Crystal	Space group	Theory	ΔEf [eV/atom]
C4H4BrCsN2O3	P21/c, monoclinic	r2SCAN+rVV10	-0.80
Ho5In3	P63/mcm, hexagonal	r2SCAN meta-GGA	-0.51
LaTiTa3O11	C2, monoclinic	r2SCAN meta-GGA	-3.32
Sc3Ir3Ge2Si	P-62m	r2SCAN meta-GGA	-1.13
Sr2MgIr3Sb4	P-4m2, tetragonal	r2SCAN meta-GGA	-0.61
Y2Pt4InGa3	P-4m2, tetragonal	r2SCAN meta-GGA	-0.99
SrScAs	I4/mmm, tetragonal	r2SCAN+rVV10	-1.10
PbN2I2	C2/m, monoclinic	r2SCAN+rVV10	-0.44
V3Ga2Al	Cmmm, orthorhombic	r2SCAN meta-GGA	-0.31
Sr2AgSbO6	P21/c, monoclinic	r2SCAN meta-GGA	-1.94
Hf2Zr2Pd	C2/m, monoclinic	r2SCAN meta-GGA	-0.24
Li2Mn3GeO8	C2/m, monoclinic	r2SCAN+U	-2.08